Simulation summary

[HSE06@PBE] PbCl2, two-dimensional crystal, keeping the PbBr2 lattice: calculated Eg = 4.0 eV
[DFT (PBEsol)] RuSe2 [Pnnm, No. 58]: mean distance to the closest neighbouring atom = 2.440 Å, unit-cell edge length a = 4.846 Å, unit cell dimension b = 5.939 Å, c = 3.747 Å, ⟨dNN⟩ (Se site, 4-fold coordination) = 2.475 Å
[DFT (PBEsol)] Sc4Te2Se [R-3m, No. 166], -3% (0001) biaxial strain: atomic volume = 23 A^3/atom
[MACE-MPA-0 (machine-learned potential)] Ni2CoMn [R3m, No. 160]: elastic constant C11 = 309.1 GPa, elastic constant C12 = 131.5 GPa, elastic constant C13 = 78.77 GPa, elastic constant C33 = 322.4 GPa, elastic constant C44 = 47.65 GPa
[DFT (PBE)] GaTe, two-dimensional crystal: ionisation energy = 5.3 eV
[SevenNet-0 (machine-learned potential)] PtPdS2 [P-3m1, No. 164]: atomic volume = 17 A^3/atom
[r2SCAN meta-GGA] Mo2NbTi [Imm2, No. 44], under uniaxial strain of +0.8% in the [100] direction: longest Ti bond length in the first coordination shell = 3.213 Å, mean lateral strain ε_lat = -0.254 %
[DFT (PBEsol)] NiFeSbI [P3m1, No. 156]: unit-cell edge length a = 3.930 Å, c = 5.311 Å, ρ_calc = 8.489 g/cm³, mean distance to the closest neighbouring atom = 2.567 Å
[PET-MAD-S 1.6 (machine-learned potential)] tetragonal TiPbO3 [P4mm, No. 99], under uniaxial strain of +1% in the [001] direction: energy relative to the unstrained structure = 0.119 meV/atom, uniaxial tensile stress (negative in compression) = 0.224 GPa
[DFT (PBE)] TaNbO5 [Pm], +1% biaxial strain in the (010) plane: calculated Eg = 1.9 eV
[DFT (PBE)] Au2Mn [I4/mmm, No. 139], at p = 10 GPa: net magnetic moment μ = 1.3 μB per atom; vs expt.: Au2Mn (tetragonal, I4/mmm) at ambient pressure: saturation moment per atom = 1.13 μB (in a saturating field, field-induced ferromagnetic state, fields up to 300 kOe, pulsed-field magnetization)
[DFT (PBE)] C15 Ni2Ca, +2.4% (001) biaxial strain: ρ_calc = 5.467 g/cm³, mean distance to the closest neighbouring atom = 2.680 Å, shortest center-to-vertex distance in the Ni coordination polyhedron = 2.548 Å, longest Ni bond length in the first coordination shell = 2.607 Å, perpendicular strain ε⊥ along the (001) normal = -2.283 %
[PBE+U] CrReO3F2 [P2_1/m, No. 11]: net magnetic moment μ = 0.4 μB per atom
[DFT (PBE)] PdZrSi2 [P4/mmm, No. 123], keeping the ZrNiSi2 lattice: average DOS within approximately ±0.2 eV of the Fermi level = 0.409 states/eV per atom, avg. Fermi velocity vF = 5.537 10⁵ m/s
[DFT (PBE)] Cu2CdZnO4 [Pm]: ⟨dNN⟩ (Cu site, 4-fold coordination) = 2.006 Å
[DFT (PBE)] layered NiLiO2 [R-3m, No. 166], +1.5% (0001) biaxial strain: atomic volume = 9 A^3/atom